[r2SCAN+rVV10] SeS (space group #70), (010) surface, S-terminated, with 2 Se beneath: tensile surface stress averaged over directions = 0.0 N/m
[r2SCAN meta-GGA] Ca₃Cu₂Al₇ (space group #166), (10-11) surface, terminated by half a plane of Ca, with Al, Ca and Cu beneath: tensile surface stress averaged over directions = 1.1 N/m